Simulation summary

r2SCAN+rVV10 predicts that GdDyCCl₂ (space group P3m1, trigonal) has an effective mass of electrons in the (001) plane of 0.31 mₑ and an electron effective mass me* along the c direction of 1.9 mₑ. r2SCAN meta-GGA predicts that PrPS (space group Pnma, orthorhombic) has an electron effective mass along b of 0.30 mₑ, an electron m* (∥ a) of 0.31 mₑ and an electron effective mass me* along the c direction of 0.40 mₑ. r2SCAN+rVV10 predicts that CdS (space group P63mc) has an effective mass of electrons in the (001) plane of 0.16 mₑ and an electron effective mass me* along the c direction of 0.16 mₑ. Measurements on CdS (wurtzite, P63mc) find an electron mass of 0.205 m_e (in the basal plane) and an electron mass of 0.205 m_e (along c). r2SCAN+rVV10 predicts that Cs2MoO2S2 (space group P21/c) has an effective electron mass at 29° to the [101] direction of 2.5 mₑ, an electron effective mass along b of 3.1 mₑ and an effective electron mass at 11° to the [10−1] direction of 38 mₑ.